Calculated properties

[r2SCAN] YNi3Au2 (P6/mmm) (remark: without LO-TO splitting): maximum zone-center phonon frequency (no LO-TO splitting) = 262 1/cm
[HSE06] BaIn2O4 (I41/amd): formation energy from the elements = -1.9 eV/atom